Calculated properties

## indium aluminum phosphide (InAl3P4) (I4/mmm, tetragonal), on the lattice of InAl3As4
HSE06 results
mean density of states in a window of roughly ±0.2 eV centred on E_F: 0.394 states/eV per atom

## La-Co-Al compound LaCo2Al (R-3m, rhombohedral)
r²SCAN results
mean density of states in a window of roughly ±0.2 eV centred on E_F: 0.591 states/eV per atom
average v_F: 3.788 10⁵ m/s
spin polarization near the Fermi level: -6.17 %
largest local magnetic moment (spin contribution): 1.634 μ_B

## iridium germanide (IrGe2) (Pnnm, orthorhombic)
PBEsol results
mean density of states in a window of roughly ±0.2 eV centred on E_F: 0.391 states/eV per atom
VRH shear modulus G: 72.66 GPa
E_VRH: 188.3 GPa
Hill-averaged Poisson ratio: 0.296
polycrystalline longitudinal sound velocity: 4.765 km/s
polycrystalline transverse sound velocity: 2.566 km/s

## Mg-Ga compound MgGa2 (P6/mmm, hexagonal)
HSE06 results
mean density of states in a window of roughly ±0.2 eV centred on E_F: 0.253 states/eV per atom
average v_F: 15.40 10⁵ m/s

## L10 AuCu (P4/mmm, tetragonal), -1.6% uniaxial strain along [001]
r²SCAN results
mean density of states in a window of roughly ±0.2 eV centred on E_F: 0.287 states/eV per atom

## Mo-Ni-Cu compound MoNiCu (I4mm, tetragonal)
LDA results
mean density of states in a window of roughly ±0.2 eV centred on E_F: 0.678 states/eV per atom
average v_F: 4.468 10⁵ m/s

## Cu3Au-type VIr3
HSE06 results
mean density of states in a window of roughly ±0.2 eV centred on E_F: 0.349 states/eV per atom
average v_F: 6.433 10⁵ m/s

## Hf-Nb-Mo compound HfNb2Mo3 (P4/mmm, tetragonal)
r²SCAN results
mean density of states in a window of roughly ±0.2 eV centred on E_F: 1.036 states/eV per atom
directionally averaged bare plasma frequency: 6.940 eV
ħω_p,ab: 7.399 eV
intraband plasma energy for polarisation parallel to the c axis: 5.917 eV
(ρλ)_avg over directions: 6.569 10⁻¹⁶ Ω m²
product of resistivity and electron mean free path in the ab plane: 5.793 10⁻¹⁶ Ω m²

## NiAgAl2 (Fm-3m)
r²SCAN results
mean density of states in a window of roughly ±0.2 eV centred on E_F: 0.226 states/eV per atom
average v_F: 10.93 10⁵ m/s
directionally averaged bare plasma frequency: 7.194 eV
(ρλ)_avg over directions: 10.41 10⁻¹⁶ Ω m²

## strontium lead copper antimonide (SrPbCu2Sb2) (P-3m1, trigonal)
MS2 results
mean density of states in a window of roughly ±0.2 eV centred on E_F: 0.200 states/eV per atom

## La2Ge2Se (R-3m, rhombohedral), at 4 GPa
LDA results
mean density of states in a window of roughly ±0.2 eV centred on E_F: 0.342 states/eV per atom

## Ti-Co compound Ti2Co (I4/mmm, tetragonal)
LDA results
mean density of states in a window of roughly ±0.2 eV centred on E_F: 1.035 states/eV per atom
average v_F: 2.479 10⁵ m/s
largest local magnetic moment (spin contribution): 0.000 μ_B

## Ta-Pd compound TaPd2 (Immm, orthorhombic)
PBEsol results
mean density of states in a window of roughly ±0.2 eV centred on E_F: 0.584 states/eV per atom
average v_F: 5.297 10⁵ m/s

## cesium gold cadmium iodide (Cs2AuCdI) (P4/nmm, tetragonal), at 4 GPa
HSEsol+SOC results
remark: doubtful
mean density of states in a window of roughly ±0.2 eV centred on E_F: 0.241 states/eV per atom

## Ti-V-Mo-Ru compound TiVMoRu (F-43m, cubic), on the lattice of TiVMoCo
SG4 results
mean density of states in a window of roughly ±0.2 eV centred on E_F: 0.684 states/eV per atom
average v_F: 4.497 10⁵ m/s
directionally averaged bare plasma frequency: 6.240 eV
(ρλ)_avg over directions: 7.307 10⁻¹⁶ Ω m²

## La-In-Ga compound La3In2Ga (P-3m1, trigonal), +0.75% uniaxial strain along [11-20]
HSE06 results
mean density of states in a window of roughly ±0.2 eV centred on E_F: 0.338 states/eV per atom
ΔE vs. the undeformed cell: 0.391 meV per atom
uniaxial stress (tension positive): 0.514 GPa

## tantalum indium selenide (TaInSe2) (P-6m2, hexagonal)
r²SCAN results
mean density of states in a window of roughly ±0.2 eV centred on E_F: 0.417 states/eV per atom
average v_F: 4.771 10⁵ m/s
directionally averaged bare plasma frequency: 3.600 eV
ħω_p,ab: 3.921 eV
intraband plasma energy for polarisation parallel to the c axis: 2.853 eV
(ρλ)_avg over directions: 23.23 10⁻¹⁶ Ω m²

## Cu3AsTe2Se2 (C2), +1% uniaxial strain along [001]
r²SCAN results
mean density of states in a window of roughly ±0.2 eV centred on E_F: 0.297 states/eV per atom
ΔE vs. the undeformed cell: 0.320 meV per atom
uniaxial stress (tension positive): 0.433 GPa

## VReS3Te (P3m1, trigonal)
HSE06+D3(BJ) results
remark: doubtful: a missing or small moment may come from starting with too little spin, or none
mean density of states in a window of roughly ±0.2 eV centred on E_F: 0.509 states/eV per atom

## Ru-Co-Al compound Ru4CoAl5 (P4/mmm, tetragonal)
r²SCAN-L results
mean density of states in a window of roughly ±0.2 eV centred on E_F: 0.714 states/eV per atom

## hcp Zn (P63/mmc), started as hcp
r²SCAN+D3(BJ) results
mean density of states in a window of roughly ±0.2 eV centred on E_F: 0.168 states/eV per atom
average v_F: 15.32 10⁵ m/s
directionally averaged bare plasma frequency: 9.311 eV
ħω_p,ab: 8.530 eV
intraband plasma energy for polarisation parallel to the c axis: 10.70 eV
(ρλ)_avg over directions: 9.387 10⁻¹⁶ Ω m²
lab value: plasma energy = 10.01 eV, plasma energy = 10 eV

## indium gallium silicide (InGa2Si) (Pmmm, orthorhombic), on the lattice of InGa2Al
optB88-vdW results
remark: doubtful: the k-mesh, or the interpolation on it, may be too coarse
mean density of states in a window of roughly ±0.2 eV centred on E_F: 0.430 states/eV per atom
average v_F: 9.669 10⁵ m/s

## gallium antimonide (Ga2Sb) (P63/mmc, hexagonal), +2.4% uniaxial strain along [0001]
optB86b-vdW results
mean density of states in a window of roughly ±0.2 eV centred on E_F: 0.413 states/eV per atom

## Au-Ag-Zn compound Au3AgZn4 (R-3m, rhombohedral), at 10 GPa
PBEsol results
mean density of states in a window of roughly ±0.2 eV centred on E_F: 0.229 states/eV per atom

## lanthanum nickel zinc germanide (LaNiZnGe2) (I-4m2, tetragonal), on the lattice of LaPdZnGe2
HSE06 results
mean density of states in a window of roughly ±0.2 eV centred on E_F: 0.223 states/eV per atom

## Zr-Hg compound Zr3Hg (Pm-3n, cubic)
SCAN results
mean density of states in a window of roughly ±0.2 eV centred on E_F: 0.719 states/eV per atom

## CuO (P42/mmc), on the lattice of AgO
BLYP results
mean density of states in a window of roughly ±0.2 eV centred on E_F: 0.682 states/eV per atom
average v_F: 2.552 10⁵ m/s

## Pt-Al compound PtAl4 (R-3m, rhombohedral), on the lattice of NiAl4
LDA results
mean density of states in a window of roughly ±0.2 eV centred on E_F: 0.352 states/eV per atom

## Ba-Ag-Ga compound BaAgGa3 (I-4m2, tetragonal)
r²SCAN+rVV10 results
mean density of states in a window of roughly ±0.2 eV centred on E_F: 0.412 states/eV per atom

## Hf-W-Al compound Hf2WAl3 (R-3m, rhombohedral), +3% uniaxial strain along [0001]
PBEsol results
mean density of states in a window of roughly ±0.2 eV centred on E_F: 0.660 states/eV per atom
ΔE vs. the undeformed cell: 10.52 meV per atom
uniaxial stress (tension positive): 6.539 GPa

## Ru-Ni-Ag compound Ru2Ni3Ag (P4/mmm, tetragonal), on the lattice of Fe2Ni3Ag
r²SCAN results
remark: doubtful: it relaxed to a cell whose proportions differ from the given one's by over 8%
mean density of states in a window of roughly ±0.2 eV centred on E_F: 1.183 states/eV per atom

## HfLiZn (P-6m2), on the lattice of HfCuZn
PBEsol results
mean density of states in a window of roughly ±0.2 eV centred on E_F: 0.868 states/eV per atom
average v_F: 2.821 10⁵ m/s
directionally averaged bare plasma frequency: 4.233 eV
ħω_p,ab: 3.458 eV
intraband plasma energy for polarisation parallel to the c axis: 5.463 eV
(ρλ)_avg over directions: 9.822 10⁻¹⁶ Ω m²